{"compound": "BaYSi4", "space_group": "P6/mmm", "method": "PET-OMat-S (machine-learned potential)", "single-crystal elastic constant C44 [GPa]": 43.50, "VRH Poisson's ratio": 0.347}
{"compound": "tetragonal MgTaPd6", "space_group": "P4/mmm", "method": "SevenNet-0 (machine-learned potential)", "single-crystal elastic constant C44 [GPa]": 52.77, "VRH Poisson's ratio": 0.369, "longitudinal wave velocity of the polycrystalline aggregate [km s⁻¹]": 4.225, "polycrystalline transverse sound velocity [km s⁻¹]": 1.927, "ΘD (elastic) [K]": 258.1}
{"compound": "Mg2Al2S3Te2", "space_group": "P-3m1", "method": "MACE-MPA-0+D3(BJ) (machine-learned potential)", "single-crystal elastic constant C44 [GPa]": 10.70, "VRH Poisson's ratio": 0.294}
{"compound": "tetragonal In3BiTe4", "space_group": "I4/mmm", "method": "PET-MAD-S 1.6 (machine-learned potential)", "single-crystal elastic constant C44 [GPa]": 9.35, "VRH Poisson's ratio": 0.325, "longitudinal wave velocity of the polycrystalline aggregate [km s⁻¹]": 2.898, "polycrystalline transverse sound velocity [km s⁻¹]": 1.476, "ΘD (elastic) [K]": 155.6}
{"compound": "tetragonal Hf2RuPdAs2", "space_group": "I-42d", "method": "PET-MAD-S 1.6 (machine-learned potential)", "single-crystal elastic constant C44 [GPa]": 56.37, "VRH Poisson's ratio": 0.389, "longitudinal wave velocity of the polycrystalline aggregate [km s⁻¹]": 4.574, "polycrystalline transverse sound velocity [km s⁻¹]": 1.947, "ΘD (elastic) [K]": 246.5}
{"compound": "hexagonal CeZnGe", "space_group": "P6_3/mmc", "method": "r²SCAN", "remark": "doubtful", "single-crystal elastic constant C44 [GPa]": 58.64, "VRH Poisson's ratio": 0.188, "longitudinal wave velocity of the polycrystalline aggregate [km s⁻¹]": 4.641, "polycrystalline transverse sound velocity [km s⁻¹]": 2.878, "ΘD (elastic) [K]": 335.8}
{"compound": "Rh3Pt2", "space_group": "R-3m", "method": "SevenNet-l3i5 (machine-learned potential)", "single-crystal elastic constant C44 [GPa]": 48.10, "VRH Poisson's ratio": 0.378, "longitudinal wave velocity of the polycrystalline aggregate [km s⁻¹]": 4.619, "polycrystalline transverse sound velocity [km s⁻¹]": 2.048, "ΘD (elastic) [K]": 280.0}
{"compound": "IrCo3Ag", "space_group": "R3m", "method": "SevenNet-l3i5 (machine-learned potential)", "single-crystal elastic constant C44 [GPa]": 56.30, "VRH Poisson's ratio": 0.329, "longitudinal wave velocity of the polycrystalline aggregate [km s⁻¹]": 4.895, "polycrystalline transverse sound velocity [km s⁻¹]": 2.472, "ΘD (elastic) [K]": 348.1}
{"compound": "cubic Ir3Ge", "space_group": "Pm-3m", "system": "on the lattice of Ni3Ge", "method": "HSE", "single-crystal elastic constant C44 [GPa]": 447.6, "VRH Poisson's ratio": 0.364, "longitudinal wave velocity of the polycrystalline aggregate [km s⁻¹]": 7.291, "polycrystalline transverse sound velocity [km s⁻¹]": 3.372, "ΘD (elastic) [K]": 508.6}
{"compound": "tetragonal Ag2LiSbS4", "space_group": "I-42m", "method": "PET-OMAD-S+D3(BJ) (machine-learned potential)", "single-crystal elastic constant C44 [GPa]": 21.51, "VRH Poisson's ratio": 0.369, "longitudinal wave velocity of the polycrystalline aggregate [km s⁻¹]": 3.857, "polycrystalline transverse sound velocity [km s⁻¹]": 1.756, "ΘD (elastic) [K]": 210.8}
{"compound": "Fe2AgGa3", "space_group": "P4/mmm", "method": "MACE-MPA-0 (machine-learned potential)", "remark": "doubtful: it relaxed to a cell whose proportions differ from the given one's by over 8%", "single-crystal elastic constant C44 [GPa]": 30.47, "VRH Poisson's ratio": 0.393, "longitudinal wave velocity of the polycrystalline aggregate [km s⁻¹]": 3.989, "polycrystalline transverse sound velocity [km s⁻¹]": 1.673, "ΘD (elastic) [K]": 234.1}
{"compound": "CoMn2TiO6", "space_group": "R3", "method": "PET-OMat-S (machine-learned potential)", "single-crystal elastic constant C44 [GPa]": 54.57, "VRH Poisson's ratio": 0.316, "longitudinal wave velocity of the polycrystalline aggregate [km s⁻¹]": 7.051, "polycrystalline transverse sound velocity [km s⁻¹]": 3.659, "ΘD (elastic) [K]": 553.7}